{"compound": "TaN", "space_group": "P-6m2", "system": "migration of the sulfur interstitial, at rest S takes a site of N and pushes that atom out", "method": "PBEsol on rescaled r2SCAN geometries", "remark": "not checked against measurements; the small cell strains the interstitial, raising its energy; the small cell strains the saddle, raising its energy; a lower path may have been missed", "diffusion barrier in the (001) plane without zero-point correction [eV]": 4.45, "ZPE-corrected (001) in-plane migration barrier (ZPE from r2SCAN) [eV]": 4.43}
{"compound": "gallium zinc oxide (amorphous, 1 Ga per 5 Zn)", "system": "O atom (bonded to 1 Ga and 2 Zn; 2.99 Å from the defect) at interstitial H (charge -1; as a hydroxyl; nearest metals Ga at 2.3 Å, Zn at 2.6 Å, Zn at 2.7 Å, Ga at 2.7 Å and Ga at 3.4 Å)", "method": "r2SCAN meta-GGA", "remark": "not checked against measurements; a learned potential made the glass; metals trap two of the electrons, and in HSE06 such forms are almost never as stable as charge +1; without the cell's charged background, about 0.2 eV higher per unit of positive charge; with the core hole its sign may differ", "initial-state contribution to the O 1s binding energy shift from the average over O atoms in the defect-free film [eV]": -0.40, "initial-state O 1s core-level binding energy shift relative to the same atom in the defect-free structure [eV]": -0.12}
{"compound": "interstitial O2 in amorphous Ga-Zn-O (Ga:Zn = 1:2)", "system": "mean over sites beside voids", "method": "DD-PBE0", "remark": "a learned potential made the glass; not checked against measurements, and a related check on crystals missed", "(0/2-) thermodynamic transition level below the conduction band edge [eV]": 1.21, "(0/1-) thermodynamic transition level below the conduction band edge [eV]": 1.24, "(1-/2-) thermodynamic transition level below the conduction band edge [eV]": 1.18}
{"compound": "the reaction Si2Cl6* → 2 SiCl3* on Si-terminated C54-TiSi2(111) precovered with 8.8 CH3 per nm²", "system": "1.36 nm² cell", "method": "harmonic transition-state theory on optB88-vdW//rev-vdW-DF2", "remark": "the same calculation in rev-vdW-DF2 missed its lab check on clean surfaces' barriers; the surface itself rearranges; the layer rearranges into a higher form than its reference, and a lower one may exist; may include a further rebuilding of the surface; only an estimate, as no saddle converged; may be too fast, as any rise to the separated fragments isn't counted", "decadic logarithm of the forward rate coefficient in s⁻¹ at 200 °C": -39.2, "decadic logarithm of the forward rate coefficient in s⁻¹ at 300 °C": -30.3, "decadic logarithm of the forward rate coefficient in s⁻¹ at 400 °C": -24.1, "log10 of the probability of reaction per impinging gas molecule at 300 °C, provided the layer does not block it": -42.3}
{"compound": "sublimation 1/2 Mg2(NiPr2)2(tBu)2(s) → MgC10H23N(g)", "system": "molecular crystal, space group P21/c, 4 formula units per primitive cell", "method": "r2SCAN+rVV10//rev-vdW-DF2", "remark": "the same calculation in rev-vdW-DF2 missed its lab check on differences between like compounds", "electronic sublimation energy (no vibrational corrections) [kJ mol⁻¹]": 185.9, "approximate solid-to-gas enthalpy change at 298 K (static energy change − 2RT) [kJ mol⁻¹]": 180.9}
{"compound": "a-SiBCN (8 at.% H, Si28B24N54C8H10 supercell)", "system": "reaction B-N + HBr → B-Br + H-N of one molecule with one B-N bond, at one 1.43 Å bond picked as typical, with the attacked B bonded to 2 N and 1 C, and the leaving N to 2 B and 1 Si at angles of 107° and 120° to the bond", "method": "r2SCAN on r2SCAN+rVV10 geometries", "remark": "the same calculation in r2SCAN+rVV10 missed its lab check on reaction energies; the glass is a bond-switching model; other bonds change too; this glass's gap and easiest reactions may be those of defects; the attacked bond doesn't fully break", "ΔE_rxn (vs. free molecule + empty glass, negative = favourable) [eV]": 1.44}
{"compound": "indium gallium oxide (amorphous, 3 In per 1 Ga)", "system": "In atom (bonded to 5 O; to 6 O without the defect; 2.41 Å from the defect) at an O vacancy holding one H (charge +1; as H on metal; the missing O was bonded to 3 In and 1 Ga; nearest metals Ga at 2.0 Å, In at 2.1 Å, In at 2.2 Å, In at 2.4 Å and In at 3.6 Å)", "method": "r2SCAN meta-GGA", "remark": "not checked against measurements; a learned potential made the glass; without the cell's charged background, about 0.2 eV higher per unit of positive charge; with the core hole its sign may differ", "initial-state contribution to the In 1s binding energy shift from the average over In atoms in the defect-free film [eV]": 0.17, "initial-state In 1s core-level binding energy shift relative to the same atom in the defect-free structure [eV]": 0.21}
{"compound": "Sn diffusion along the (11-21)[1-100] symmetric tilt grain boundary in hcp Ru", "method": "RPBE", "remark": "the same calculation in r2SCAN missed its lab check", "[1-100] diffusion activation energy, migration plus any defect formation [eV]": 2.97, "[11-2-6] diffusion activation energy, migration plus any defect formation [eV]": 2.97, "activation energy difference relative to bulk diffusion, along the easiest direction [eV]": -1.48, "activation enthalpy of s·δ·Dgb relative to volume diffusion, lowest-energy direction [eV]": -1.98}
{"compound": "reactant complex of the gas-phase protolysis WHCp2I + HI → WCp2I2 + H2", "system": "singlet", "method": "ωB97X-D3(BJ)", "H–H distance (bond formed in the reaction) [Å]": 1.63, "H–H Mayer bond order (bond formed in the reaction)": 0.05}
{"compound": "wurtzite BeO", "system": "lanthanum-for-beryllium substitution, charge +1, no free-carrier scattering, 1e20 defects/cm³, averaged over directions", "method": "r2SCAN + T-matrix and Boltzmann transport", "remark": "this method missed its lab check on dopants that give free carriers; the defect's scattering is probably a little low", "lattice thermal conductivity (T = 300 K, boundary mean free path Λb = 20 nm) [W/(m·K)]": 38.4, "lattice thermal conductivity (T = 300 K, boundary mean free path Λb = 100 nm) [W/(m·K)]": 72.6, "lattice thermal conductivity (T = 300 K, boundary mean free path Λb = 1000 nm) [W/(m·K)]": 97.7}
{"compound": "Ir(100) surface carrying 3.4 adsorbed sulfur atoms per nm², with no termination before adsorption", "system": "reaction 1/2 S2(g) → S(surface), 1.18 nm² cell", "method": "RPBE//r2SCAN+rVV10", "remark": "r2SCAN+rVV10 missed its lab check", "mean reaction energy between zero coverage and this coverage [eV]": -3.03, "coverage-averaged reaction energy, 0.9 nm⁻² → this coverage [eV]": -3.03}
{"compound": "hydroxylated hexagonal La2O3(0001) (10.0 OH/nm²)", "system": "surface O atom (bonded to 2 La, and to Zr of the adsorbate; 0.2 Å below the adsorbate-free surface's top heavy atom; one of 2 alike) beside the adsorbed product of the step O-H* + O-Zr(NEtMe)3* → (O)2Zr(NEtMe)2* + HNEtMe (earlier: Zr(NEtMe)4 binds at O-H and loses NEtMe as HNEtMe), coverage 0.83 per nm²", "method": "PBEsol ΔSCF on r2SCAN+rVV10 geometries", "remark": "its lab check passed, but had no case like this; one of several forms of this termination; the surface is metastable, as it has a lower form; the substrate's O line converged slowly; the product may have lower forms; a little less sure, as it converged slowly", "O 1s binding energy shift relative to the substrate peak [eV]": 0.28}
{"compound": "isolated slab with 6 metal-atom layers built from bulk P21/c ZrO2 in the (-111) orientation", "system": "2×1 cell, bare, doped with 2 La for Zr and 1 O vacancy per 89 Å² cell, dopants in the outermost cation layer", "method": "r2SCAN+rVV10", "remark": "not checked against measurements", "average bond-vector change from doping in cation layer 1, counting from the doped side [Å]": 0.34, "average bond-vector change from doping in cation layer 2, counting from the doped side [Å]": 0.08, "average bond-vector change from doping in cation layer 3, counting from the doped side [Å]": 0.02, "average bond-vector change from doping in cation layer 4, counting from the doped side [Å]": 0.01, "average bond-vector change from doping in cation layer 5, counting from the doped side [Å]": 0.00, "average bond-vector change from doping in cation layer 6, counting from the doped side [Å]": 0.00}
{"compound": "amorphous Ga2O3", "system": "O atom (neighbours Ga at 1.87 Å (which has 4 O), Ga at 1.88 Å (4 O), Ga at 1.89 Å (3 O); 3.6 Å from the defect) at an O vacancy holding one H (charge 0; as H on metal; the missing O was bonded to 3 Ga; nearest metals Ga at 1.9 Å, Ga at 2.1 Å, Ga at 2.3 Å, Ga at 3.1 Å and Ga at 3.1 Å)", "method": "LAK on r2SCAN geometries", "remark": "a learned potential made the glass; this form is never the stable one in HSE06", "atomic s spin population ρs in the PAW sphere [electrons]": 0.010, "np↑ − np↓ within the atomic PAW sphere [electrons]": 0.046}
{"compound": "gallium zinc oxide (amorphous, 1 Ga per 1 Zn)", "system": "Zn atom (bonded to 4 O; 3.64 Å from the defect) at interstitial H (charge -1; as H on metal; nearest metals Zn at 1.7 Å, Zn at 1.8 Å, Zn at 2.3 Å, Zn at 2.4 Å and Zn at 2.7 Å)", "method": "r2SCAN meta-GGA", "remark": "such values missed their lab check; a learned potential made the glass; usually not the lowest form at this charge; includes a lasting rearrangement of the glass", "QCC C_Q for Zn-67 [MHz]": 11.7, "electric field gradient asymmetry parameter": 0.55}
{"compound": "gaseous TiC16H38N2O4, the monomer of Ti2(C7H17N2O)2(OiPr)6 (C7H17N2O has SMILES CN(C)CC([O-])CN(C)C)", "system": "from the crystal with space group C2/c, 4 formula units per primitive cell, hypothetical packing copied from the Zr analogue, an ordered model of a disordered crystal", "method": "rev-vdW-DF2", "dipole moment [D]": 1.38}
{"compound": "monoclinic ZrO2", "space_group": "P2_1/c", "system": "mercury-for-zirconium substitution, charge -1, spin 1/2, about C1 symmetry, nucleus: Hg with 6 O at 2.12 to 2.43 Å, part of the defect, 2.2 Å from the atom with the most spin", "method": "r2SCAN on HSE06 geometries", "remark": "this charge is never the stable one", "atomic spin population (Voronoi partitioning) [electrons]": 0.196}
{"compound": "gaseous BCl2(OH2)", "system": "name: aquadichloroboron", "method": "binary-encounter-Bethe (BEB) theory on G0W0 levels//ωB97X-D3(BJ)", "remark": "not checked against measurements", "electron energy E_max at peak ionization cross section [eV]": 70}
{"compound": "aqueous cleavage of the Si-O bond of Si(CF3)(OH)2-OSiH3 (a cluster model of a low-k film or a silane's monolayer) by water", "system": "3 further explicit waters, in pure water, associative path", "method": "ωB97M-V/C-PCM//B3LYP-D4", "remark": "this method missed its lab check", "Gibbs free energy barrier at 25 °C (largest rise from the reactants or any preceding minimum) [kJ mol⁻¹]": 50.7, "log10 k (Eyring, per bond, k in s⁻¹, 25 °C, pure water)": 3.9}
{"compound": "YAG (Y3Al5O12)", "space_group": "Ia-3d", "system": "Br on O's site, with the pure elements as reservoirs", "method": "HSE06 hybrid DFT", "remark": "a lower state may be missing; not checked against measurements", "defect formation enthalpy with the Fermi energy at midgap [eV]": 5.62, "most stable charge state with the Fermi level at midgap [e]": 1, "charge-state +3 formation energy (EF at the VB maximum) [eV]": 0.93, "charge-state +2 formation energy (EF at the VB maximum) [eV]": 1.46, "charge-state +1 formation energy (EF at the VB maximum) [eV]": 2.48, "charge-state 0 formation energy (EF at the VB maximum) [eV]": 8.40}
{"compound": "indium gallium oxide (amorphous, 1 In per 2 Ga)", "system": "O atom (bonded to 2 In and 2 Ga at 1.87 to 2.34 Å), defect-free, quenched sample 5", "method": "HSE06 on r2SCAN geometries", "remark": "such values missed their lab check; a learned potential made the glass", "oxygen-17 quadrupolar coupling C_Q [MHz]": -2.79}
{"compound": "polar orthorhombic (Pca21) HfO2 with Ca on 3.12% of the cation sites and Mo on 3.12% of the cation sites", "system": "stress-free, one quasi-random Hf30CaMoO64 cell", "method": "r2SCAN+rVV10", "direction-averaged clamped-strain static permittivity": 22.2, "static relative permittivity εr along the long axis a at constant strain": 19.8, "strain-clamped static dielectric constant εbb": 23.8, "static dielectric constant along the polar c axis at fixed strain": 23.0}
{"compound": "Nb", "space_group": "Im-3m", "system": "self-supporting film (orientation (110), thickness 1.17 nm), 5 atomic layers, with 6.4 N atoms/nm² adsorbed in an ordered layer on the top face, 300 K, current along [1-1-1]", "method": "RPBE on rescaled r2SCAN geometries", "remark": "not checked against measurements; functionals differ widely on its moments", "ballistic conductance divided by width (Gb/W) [G₀/nm]": 15.5, "ballistic conductance per unit cross-sectional area [×10¹⁵ S/m²]": 1.02, "ballistic G/A as a fraction of the bulk value": 0.553, "σ/σ_bulk (same constant τ)": 0.348, "ballistic conductance ratio G/G_clean (same crystallographic direction)": 0.755}
{"compound": "a shorted capacitor of wurtzite Al0.67Sc0.33N (0001) on Pt(111) and under Nb-ended NbN(111)", "system": "8 cation planes thick, ordered alloy with zigzag chains of the rarer cation, fcc Pt and rock-salt NbN strained to fit the film, abrupt single-domain model, at the bottom electrode", "method": "LDA on r2SCAN+rVV10 geometries", "remark": "the same calculation in r2SCAN+rVV10 missed its lab check; the top electrode is strained by up to 5.0%; a band edge is near the Fermi level in r2SCAN+rVV10, so carriers may spill into the film; includes any change in the interface's bonding", "electron barrier change ΔΦn upon polarization switching (away from the electrode minus toward it) [eV]": -0.59}